DFT results

Crystal; Symmetry; Case; Method; Theoretical smallest direct gap [eV]
YLuO3 (yttrium lutetium oxide); P63/mmc, no. 194; -; PBE0@PBE; 5.855
SiGe; Pmma, no. 51; applied [010]–[100] shear of +1.8%; GW (G₀W₀@PBE); 1.009